* NaTl2ScF6 (Fm-3m): r2SCAN+rVV10 static dielectric constant 28.3